We ran DFT-PBEsol on RuNb<sub>2</sub>Ta<sub>2</sub> (space group I4/mmm) and found that its lowest optical phonon at the zone centre (negative if imaginary) is 87.68 cm⁻¹.